GGA-PBEsol run on orthorhombic EuH2 (space group Pnma, no. 62), valence: 2 finished: repulsion U of the 4f shell by constrained occupation = 6.00 eV